DFT results

Formula; Space group; System; Theory; Remark; Surface formation energy [J/m²]
CuPt-ordered InGaP2 (10-11) surface; #160; -; r2SCAN; may be polar; 0.93
monoclinic K2WO4 (dipotassium tungstate); #12; (100) surface plane; r²SCAN+rVV10; -; 0.37